At the HSE06 (relaxed in HSE06) level, Cl_O in amorphous In-Ga-Zn-O (In:Ga:Zn = 3:1:1) (O site originally coordinated by three In at 2.06, 2.06 and 2.17 Å, Fermi level at the CBM, relative to ½Cl₂ and ½O₂) (remark: a learned potential made the glass; not checked against measurements; one site in one model) shows a formation energy (charge +1) of 0.81 eV.
At the LAK on r2SCAN geometries level, an H atom (neighbours Zn at 1.64 Å (which has 3 O), Zn at 1.68 Å (3 O); nearest O at 2.86 and 2.89 Å) at an O vacancy holding two H (charge 0; as two H on metals; the missing O was bonded to 1 Ga and 3 Zn; nearest metals Zn at 1.9 Å, Zn at 2.0 Å, Zn at 2.5 Å, Ga at 3.2 Å and Zn at 3.3 Å) in non-crystalline In–Ga–Zn oxide with [In]:[Ga]:[Zn] = 2:1:3 (remark: such values missed their lab check, which had only other elements; a learned potential made the glass) shows a quadrupole coupling C_Q of ²H of 0.056 MHz and a field-gradient asymmetry η of 0.72.
At the ωB97M-V/SMD//B3LYP-D4 with 12 explicit outer waters plus a DLPNO-CCSD(T) correction found without them level, the formation of [Hf(C₂H₂O₃)(H₂O)₆]²⁺ from [Hf(OH)₂(H₂O)₆]²⁺ and C₂H₄O₃ with release of 2 H₂O in aqueous solution (ligand, in any protonation state: glycolate) (remark: not checked against measurements, and ωB97M-V/SMD's mean absolute error on binding constants is 2.5 log units) shows a log10 of the equilibrium constant at 25 °C of 9.2.
According to optB88-vdW//rev-vdW-DF2, dissociation of adsorbed Si₃H₈ into adsorbed SiH₃SiH₂ and SiH₃ on the Si-terminated (112) surface of tetragonal WSi₂ carrying 18.5 W atoms per nm² (A = 1.24 nm²) (remark: the same calculation in rev-vdW-DF2 missed its lab check on clean surfaces' barriers; the layer is metastable; no saddle, as the path falls straight to the products; a reactant or product has no intact minimum; further bonds break past the saddle) has an energy of the proposed path's top relative to the gas-phase reactant of -6.36 eV.
According to HSE06+rVV10 on r2SCAN+rVV10 geometries, one Re adatom on free-standing monolayer h-BN with a four-atom hole (one N and its three neighbours) whose 6 rim atoms each carry one H (remark: the same calculation in r2SCAN+rVV10 missed its lab check) has an energy relative to the free atom (at the transition state for passing through) of 1.37 eV and an energy relative to an adatom on the pristine sheet (at the transition state for passing through) of 1.58 eV.
At the HSE06 (partly with r2SCAN force constants) + T-matrix level, Y(Zn) in B4 ZnO (defect charge of +1) (remark: not checked against measurements; the defect's scattering is probably a little low; a charged defect's resonance can depend on the cell's size) shows a lowest resonant phonon-scattering frequency (sharp or broad, from the scattering phase shifts) of 1.9 THz.
At the r2SCAN meta-GGA level, tetragonal TiAl (space group P4/mmm) (L1₀ lattice, sheared in the [112̄] direction on the (111) plane, remaining stresses relaxed) (remark: not checked against measurements; run without spin, though a magnetic state lies lower at the highest stress; in r2SCAN an instability sets in before the peak) shows an engineering shear strain at the peak stress of 21 %.
According to HSE06 on r2SCAN geometries, an In atom (bonded to 5 O; 3.00 Å from the defect) at an O vacancy holding two H (charge +2; as one H on metal and a hydroxyl; the missing O was bonded to 2 In and 1 Ga; nearest metals Ga at 1.8 Å, In at 2.3 Å, In at 2.9 Å, In at 3.7 Å and Ga at 3.7 Å) in amorphous In-Ga mixed oxide with a molar In-to-Ga ratio of 1:1 (remark: such values missed their lab check, which had only other elements; a learned potential made the glass) has a quadrupole coupling C_Q of ¹¹⁵In of -199 MHz.
According to LAK on r2SCAN geometries, GaAlAs2 (P-4m2) with C on 3.12% of the As sites (6.8×10²⁰ cm⁻³) (ordered alloy, periodic array of neutral dopants, at the undoped r2SCAN lattice, no spin-orbit coupling) (remark: the same calculation in HSE06 missed its lab check) has a computed change in the band gap on doping (between the host-like band edges) of -0.041 eV.
According to r2SCAN+rVV10, vacancy-compensated Sc-doped Pca2₁ HfO₂, Sc on 12.5% of cation sites and vacancies on 3.12% of O sites ((111)-oriented film at +2% epitaxial strain, biaxial, one Hf₂₈Sc₄O₆₂ special quasirandom structure, uniform switching through the Pbcm phase, oxygen ions passing through the cation planes) (remark: not checked against measurements) has a switching barrier of 160.1 meV per formula unit, an energy of the reversed state relative to the start, with the dopants left in place of 1.5 meV per formula unit, a spontaneous polarization (half the charge switched along c) of 67.6 μC/cm² and a spontaneous polarization (normal to the film) of 38.3 μC/cm².
According to HSE06 hybrid DFT, an O vacancy near the interface of HfO2/SiO2 on Si(001) (model 2) (0.5 Å into the Si from interface 1, the upper (001) face of Si against SiO2, total charge 0, reaction: Si-Si + H2O → Si-OH + H-Si) (remark: one path at one site in one model; not checked against measurements) has a forward barrier of 1.45 eV, a reverse barrier of 1.63 eV and a reaction energy (final less initial state) of -0.18 eV.
According to RPBE on r2SCAN+rVV10 geometries, an Ta-terminated TaN(111) / ZrO₂ (001) (monoclinic, space group P21/c) / Ta-terminated TaN(111) capacitor with shorted electrodes (8 cation planes thick, clamped to the polar phase's lattice, twofold axis a along the polar phase's long axis, rock-salt TaN strained to fit the film, abrupt single-domain model) (remark: not checked against measurements; a band edge may be pinned at the Fermi level; an electrode reconstructed in the reference capacitor) has a part of the energy relative to the polar capacitor that comes from the two interfaces and the field of 0.30 J/m².
At the RPBE ΔSCF on r2SCAN+rVV10 geometries level, an N atom (in C2H5N; bonded to 2 C, and to 2 Rh of the surface) of the adsorbed product of the step NMe2* → MeN=CH2* + H* (earlier: NMe2 is adsorbed alone) on clean Rh(111) surface (coverage 1.01 × 10¹⁴ cm⁻²) (remark: not checked against measurements; the product may have lower forms) shows a core-level N 1s binding-energy shift (relative to N bonded to H and 2 C in gaseous HNMe2, after adding the adsorbate-free surface's work function) of -1.54 eV.
At the r2SCAN+rVV10 on rescaled r2SCAN geometries level, Nᵢ in tetragonal RuO₂ (space group P4₂/mnm) (host O forced off its site and replaced there by N, exposed to 1 bar NH₃ + 1 bar H₂, compound formation suppressed) (remark: not checked against measurements; run without spin, though r2SCAN would give the crystal moments) shows a log10 of the solubility in N atoms per host atom (100 °C) of -58.8, a log10 of the solubility in N atoms per host atom (400 °C) of -31.8 and a log10 of the solubility in N atoms per host atom (800 °C) of -19.1.
At the HSE06 on r2SCAN geometries level, an In atom (with a share of the trapped electrons; neighbours O at 2.22, 2.23 and 2.26 Å; H at 1.82 Å; nearest metal In at 2.84 Å; 1.82 Å from the defect) at an O vacancy with one H 2.5 Å away (charge -1; as H on metal; the missing O was bonded to 4 In; the metals nearest to the vacant site are In at 1.9 Å, In at 2.0 Å, In at 2.5 Å, In at 2.7 Å and Ga at 3.6 Å) in low-density amorphous InGaZnO₄ (5.53 g/cm³) (remark: such values missed their lab check, which had only other elements; a learned potential made the glass; metals trap two of the electrons, and in HSE06 such forms are almost never as stable as charge +1; includes a lasting rearrangement of the glass) shows a quadrupole coupling C_Q of ¹¹⁵In of -348 MHz and a field-gradient asymmetry η of 0.34.
At the LAK on r2SCAN geometries level, an O atom (bonded to 1 In and 3 Zn; 3.67 Å from the defect) at interstitial H (charge +1; as a hydroxyl; nearest metals Zn at 2.2 Å, Zn at 2.3 Å, Zn at 2.5 Å, Zn at 2.8 Å and Zn at 2.9 Å) in amorphous In-Zn oxide (In:Zn = 1:5) (remark: such values missed their lab check; a learned potential made the glass) shows a quadrupole coupling C_Q of ¹⁷O of 1.78 MHz.
At the r2SCAN meta-GGA level, an O atom (bonded to 4 In at 2.09 to 2.31 Å) in amorphous In-Ga mixed oxide with a molar In-to-Ga ratio of 3:1 (quenched structure 8, no defects) (remark: such values missed their lab check; a learned potential made the glass) shows a quadrupole coupling C_Q of ¹⁷O of 1.44 MHz and a field-gradient asymmetry η of 0.58.
According to optB88-vdW//rev-vdW-DF2, the elementary step CH₃I* + * → CH₃* + I* on NiAl(100) with Al termination (remark: not checked against measurements) has a reaction energy (each species adsorbed separately) of -2.44 eV.
At the DD-r2SCAN level, Fe on Zn's site in zinc-blende ZnSe (space group F-43m) (net spin 5 μB at charge +1 and 4 μB at charge 0) (remark: such values missed their lab check) shows a vertical emission energy if radiative (electron capture at charge +1) of 1.96 eV, a vertical photoionization energy (electron release from charge 0) of 2.48 eV, a vertical emission energy if radiative (hole capture at charge 0) of 0.33 eV and a vertical photoionization energy (hole release from charge +1) of 0.85 eV.
According to a mean-field microkinetic model on r2SCAN+rVV10//rev-vdW-DF2 (worse than guessing on published processes), thermal ALD of Mo2N on Mo/N-terminated β-Mo2N(001) from Mo(N(CH3)2)4, then NH3, then H2 (doses: 10 Pa for 2 s then 100 Pa for 10 s then 100 Pa for 10 s, with 5 s purges) (remark: this model missed its lab check; the model lacks some of a nitride's states, so a lack of growth may be false; the model has no sink for the precursor's carbon, so any that stays limits growth; saturation is unsure, as dense layers rebuild the surface; self-limited growth, off the film's composition, with solid C favoured) has a net Mo growth per cycle (200 °C) of 0.22 atoms/nm², a net N growth per cycle (200 °C) of 0.22 atoms/nm², a net Mo growth per cycle (300 °C) of 0.47 atoms/nm², a net N growth per cycle (300 °C) of 0.47 atoms/nm², a net Mo growth per cycle (400 °C) of 0.57 atoms/nm² and a net N growth per cycle (400 °C) of 0.57 atoms/nm².
At the DD-PBE0 on HSE06 geometries level, a Hᵢ-B(Al) pair in 2H-AlN (charge 0, spin 1/2, about Cs symmetry, nucleus: B with 3 N at 1.60 Å and 2 Al at 2.45 to 2.46 Å, part of the defect and with the most spin) (remark: this charge is never the stable one) shows an isotropic ¹¹B hyperfine coupling a of 121 MHz, an axial ¹¹B hyperfine coupling b (A∥ = a + 2b) of 35.9 MHz, a quadrupole coupling eQVzz/h of ¹¹B of -0.27 MHz and a net spin on the atom (in its Voronoi cell) of 0.491 electrons.
At the HSE06-D3(BJ)//r2SCAN+rVV10 level, the reaction SiH2* → SiH* + H* (decomposition of an adsorbed fragment; the group's H moves to a surface Si atom that is two bonds from its site) bridging the two atoms of one dimer (Si and Si) on otherwise bare Si(001)-(2×1) strained +1.5% in plane (surface supercell of 2.44 nm²) (remark: r2SCAN+rVV10 missed its lab check on barriers; the path was followed in a higher electronic state) shows an activation barrier of 1.22 eV and a reverse barrier of 1.09 eV.
At the r2SCAN meta-GGA level, an O atom (bonded to 2 In and 2 Zn; 2.76 Å from the defect) at an O vacancy holding two H (charge +2; as one H on metal and a hydroxyl; the missing O was bonded to 2 In and 2 Zn; nearest metals Zn at 2.2 Å, In at 2.2 Å, Zn at 2.3 Å, In at 2.6 Å and In at 2.9 Å) in amorphous In-Zn oxide (In:Zn = 2:1) (remark: not checked against measurements; a learned potential made the glass; includes a lasting rearrangement of the glass; without the cell's charged background, about 0.2 eV higher per unit of positive charge; with the core hole its sign may differ) shows an initial-state O 1s binding-energy shift (relative to its element's mean in the defect-free film) of 0.37 eV and an initial-state O 1s binding-energy shift (relative to the same atom without the defect) of 0.42 eV.
At the r2SCAN molecular dynamics level, the recoil ejection of Hf from the surface of monoclinic HfO₂(1̄11), initially bare, with O replaced by 2 Cl at 3.1 per nm² (kick along the outward normal to Hf, 5 Hf-O and 1 Hf-Cl bonds to the surface, 2.63 Å below the highest atom, 1.31 nm² cell at 0 K) (remark: not checked against measurements) shows an outward kinetic energy left to the HfO2 once it has escaped (estimated after a recoil of 23.8 eV) of 0.93 eV and an outward kinetic energy left to the HfO2 once it has escaped (estimated after a recoil of 33.51 eV) of 10.41 eV.